DFT results

Compound & Symmetry & Theory & Volume [Å³/atom] \\
\hline
ordered Rb$_{0.5}$Cs$_{0.5}$Au$_2$As & F222, no. 22 & r2SCAN meta-GGA & 34.5 \\
Al$_2$IrSc & Cmcm, no. 63 & r2SCAN meta-GGA & 17.2 \\
HgZnTe2 & Pmn21 & Stillinger-Weber (force field) & 30.9 \\
BHf$_2$Ir$_6$ & Fm$\bar{3}$m, no. 225 & r2SCAN meta-GGA & 14.5 \\
Nb$_2$Ru$_5$Ti$_3$ & P4/mmm, no. 123 & r2SCAN meta-GGA & 14.9 \\
C$_2$Hf$_3$S$_2$Sc & P3m1, no. 156 & MACE-MPA-0 (machine-learned potential) & 15.0 \\
Au$_3$Ti$_2$ & I4/mmm, no. 139 & r2SCAN meta-GGA & 17.1 \\
Ga$_2$Mg$_3$Pd$_3$ & Cmcm, no. 63 & MACE-MPA-0 (machine-learned potential) & 17.5 \\
AlCu$_6$Li & P4/mmm, no. 123 & SevenNet-l3i5 (machine-learned potential) & 12.3 \\
TaW$_3$ & Immm, no. 71 & r2SCAN+rVV10+SOC & 16.2 \\
Co$_3$NiPt$_4$ & P1, no. 1 & EAM (force field) & 12.8 \\
Co$_4$Mn$_2$PbSn & P4/mmm, no. 123 & r2SCAN+rVV10 & 13.4 \\
Ti$_3$W$_4$ & Fmm2, no. 42 & DFT (PBEsol) & 15.8 \\
Nb$_3$Ni & Pm$\bar{3}$n, no. 223 & HSE06 hybrid DFT & 16.1 \\
ZrAuGe2 & P4/nmm & DFT (PBEsol) & 17.7 \\
Cu$_3$La$_4$Pt & Pmm2, no. 25 & MACE-MPA-0 (machine-learned potential) & 25.3 \\
Ir4InSe8 & F-43m & r2SCAN meta-GGA & 23.1 \\
Al$_5$Co$_2$IrNiPt & Cm, no. 8 & MACE-MPA-0 (machine-learned potential) & 12.8 \\
CdHgSSe$_2$Zn & P1, no. 1 & Stillinger-Weber (force field) & 25.1 \\
LuMg$_3$N$_3$O$_3$Sc$_2$ & C2/m, no. 12 & SevenNet-l3i5 (machine-learned potential) & 11.2 \\
CdSnYb & P$\bar{6}$2m, no. 189 & DFT (PBEsol) & 24.8 \\
KIrS2 & P-3m1 & DFT (PBEsol) & 19.9 \\
C$_2$Zr$_3$ & R$\bar{3}$m, no. 166 & r2SCAN+SOC & 15.7 \\
CoIn$_4$NiSc$_6$ & I4/mmm, no. 139 & DFT (PBEsol) & 19.4 \\
Al$_6$AsN$_5$ & P31m, no. 157 & DFT (PBEsol) & 11.9 \\
K$_2$O$_4$PTl & Imm2, no. 44 & r2SCAN+D4 & 17.0 \\
KNaPH & P3m1 & r2SCAN meta-GGA & 22.9 \\
ordered Al$_{0.5}$Ga$_{0.5}$Sb$_{0.5}$As$_{0.5}$ & Cmmm, no. 65 & PET-OMAD-S (machine-learned potential) & 27.1 \\
Al4Se4TeS & Pmm2 & r2SCAN meta-GGA & 28.0 \\
AlO$_4$Sb & Pnc2, no. 30 & SevenNet-l3i5 (machine-learned potential) & 10.4 \\
Br$_4$Cl$_2$HfIn$_2$ & C2/m, no. 12 & HSE06 hybrid DFT & 33.5 \\
HfP$_4$Sb$_4$ScZr$_6$ & Cm, no. 8 & r2SCAN meta-GGA & 21.2 \\